r2SCAN+rVV10 run on rhombohedral Bi₂Se₃ finished: nearest-neighbour bond length d(Bi–Se) = 2.85 Å
hybrid DFT (HSE06) run on alpha-Al2O3 (R-3c), Zn on Al's site next to Zr on Al's site (remark: Zn_Al–Zr_Al(-3) has rearranged away from the named sites; some electrons of Zn_Al–Zr_Al(-3) may be the host's own) finished: E(−3/−1) - E_VBM = 7.89 eV, E_CBM - E(−3/−1) = 0.22 eV